Calculations on an O atom (of a hydroxyl; neighbours Zn at 2.05 Å (which has 5 O), In at 2.21 Å (5 O), In at 2.37 Å (6 O); H at 0.981 Å; 0.98 Å from the defect) at interstitial H (charge +1; as a hydroxyl; nearest metals In at 2.6 Å, In at 2.6 Å, Zn at 2.8 Å, In at 2.8 Å and Zn at 3.0 Å) in low-density a-InGaZnO4 (ρ = 4.75 g/cm³) with LAK ΔSCF on r2SCAN geometries (remark: a learned potential made the glass; without the cell's charged background, about 0.2 eV higher per unit of positive charge) yield a core-level O 1s binding-energy shift (relative to its element's mean in the defect-free film) of 1.36 eV.